Computed values

| Compound | Symmetry | Functional | Remark | Enthalpy of mixing ΔH_mix from the P42/mnm end members InBi and InP [meV/atom] |
|---|---|---|---|---|
| In8Bi3P5 | C2 | hybrid DFT (HSE06) | doubtful: it includes the strain energy of another functional's geometry | 85.27 |